DFT results

cubic ZnSe(110)/orthorhombic Al2TiO5(010) heterojunction
functional: r²SCAN+rVV10 with HSE06 band edges
valence band offset ΔEv (positive if lower in Al2TiO5): 2.60 eV
conduction band offset ΔEc (positive if lower in Al2TiO5): 0.220 eV

Zr2BeB3 [P6/mmm], partner: Mg(0001)
functional: DFT (r2SCAN)
r²SCAN adhesion energy per unit area on magnesium (0001): 3.44 J/m²
wetting ratio with the magnesium (0001) surface calculated using the r²SCAN meta-GGA: 2.82